Calculated properties

Zr2Au2In (P4/mbm); r2SCAN; volumetric mass density 11.14 g cm⁻³; formation energy with respect to competing phases 45 meV/atom; cohesive energy per atom 4.70 eV atom⁻¹; N(EF) 0.50 per eV per atom
MgHfO3 (magnesium hafnate) (R3c, rhombohedral); r²SCAN+rVV10; volumetric mass density 7.39 g cm⁻³; formation energy with respect to competing phases 41 meV/atom; cohesive energy per atom 6.90 eV atom⁻¹
Er5Ni2Sb (I4/mcm, tetragonal), spin-paired calculation; r2SCAN; volumetric mass density 9.60 g cm⁻³; N(EF) 0.766 per eV per atom
PrZn2P2 (P-3m1, trigonal); r2SCAN; volumetric mass density 5.63 g cm⁻³; formation energy with respect to competing phases 46 meV/atom; N(EF) 0.35 per eV per atom
LiHoRh2 (Fm-3m, cubic); r2SCAN; volumetric mass density 9.88 g cm⁻³; formation energy with respect to competing phases 60 meV/atom; N(EF) 0.36 per eV per atom
In5P3Te3 (Pc, monoclinic); r2SCAN; volumetric mass density 5.22 g cm⁻³; formation energy with respect to competing phases 16 meV/atom; cohesive energy per atom 3.03 eV atom⁻¹
MgCdSe2 (Pna2_1, orthorhombic); r2SCAN; volumetric mass density 4.46 g cm⁻³; formation energy with respect to competing phases 1 meV/atom; cohesive energy per atom 3.08 eV atom⁻¹
BaSF (C2/m, monoclinic); r2SCAN; volumetric mass density 4.57 g cm⁻³; formation energy with respect to competing phases -14 meV/atom; cohesive energy per atom 4.90 eV atom⁻¹
delta′-LiAl3 (Pm-3m); r2SCAN; volumetric mass density 2.28 g cm⁻³; formation energy with respect to competing phases 12 meV/atom; cohesive energy per atom 3.17 eV atom⁻¹; N(EF) 0.30 per eV per atom
Zr2ZnC (P63/mmc); r2SCAN; volumetric mass density 6.31 g cm⁻³; formation energy with respect to competing phases 117 meV/atom; cohesive energy per atom 5.69 eV atom⁻¹; N(EF) 0.70 per eV per atom
Mn3Pt5 (Cmmm, orthorhombic); r2SCAN; volumetric mass density 15.94 g cm⁻³; formation energy with respect to competing phases -4 meV/atom; cohesive energy per atom 5.40 eV atom⁻¹; N(EF) 0.43 per eV per atom
CaGaO(BO3) (Ccc2, orthorhombic); r2SCAN; volumetric mass density 3.26 g cm⁻³; formation energy with respect to competing phases 10 meV/atom; cohesive energy per atom 5.92 eV atom⁻¹
gray As (R-3m); LDA; volumetric mass density 6.09 g cm⁻³; formation energy with respect to competing phases 0 meV/atom; N(EF) 0.08 per eV per atom; vs measured: density = 5.727 g/cm³ (metallic, trigonal)
Mn2CrO6 (P-31m, trigonal); r2SCAN; volumetric mass density 5.23 g cm⁻³; formation energy with respect to competing phases 60 meV/atom; cohesive energy per atom 5.01 eV atom⁻¹
trirutile-type nickel tantalate; r²SCAN+U; volumetric mass density 8.41 g cm⁻³; formation energy with respect to competing phases -35 meV/atom
HfTi4Te10 (C2/m, monoclinic); r²SCAN+rVV10; volumetric mass density 6.51 g cm⁻³; formation energy with respect to competing phases 5 meV/atom; cohesive energy per atom 4.28 eV atom⁻¹; N(EF) 0.39 per eV per atom
Mg3Te2S (Cc, monoclinic); r²SCAN+rVV10; volumetric mass density 3.41 g cm⁻³; formation energy with respect to competing phases 44 meV/atom; cohesive energy per atom 3.46 eV atom⁻¹
NiIrP (F-43m, cubic); r2SCAN; volumetric mass density 11.93 g cm⁻³; formation energy with respect to competing phases -23 meV/atom; N(EF) 0.51 per eV per atom
Ru2CrGe (Fm-3m); r2SCAN; volumetric mass density 10.23 g cm⁻³; formation energy with respect to competing phases -165 meV/atom; cohesive energy per atom 5.29 eV atom⁻¹
YbBr2 (ytterbium(II) bromide) (Fm-3m, cubic); r2SCAN; volumetric mass density 6.13 g cm⁻³; formation energy with respect to competing phases 94 meV/atom; cohesive energy per atom 3.66 eV atom⁻¹
rock-salt lead telluride; LAK; volumetric mass density 7.35 g cm⁻³; vs measured: density = 8.16 g/cm³ (300 K)
Sc3MgNi4 (R-3m, rhombohedral); r2SCAN; volumetric mass density 5.40 g cm⁻³; formation energy with respect to competing phases 31 meV/atom; cohesive energy per atom 4.44 eV atom⁻¹; N(EF) 0.63 per eV per atom
Ca2PbGeN4 (Pmn2_1, orthorhombic); r2SCAN; volumetric mass density 5.44 g cm⁻³; formation energy with respect to competing phases 250 meV/atom; cohesive energy per atom 4.15 eV atom⁻¹
AuGe2 (Pnnm, orthorhombic); r2SCAN; volumetric mass density 9.53 g cm⁻³; formation energy with respect to competing phases 83 meV/atom; cohesive energy per atom 3.64 eV atom⁻¹; N(EF) 0.26 per eV per atom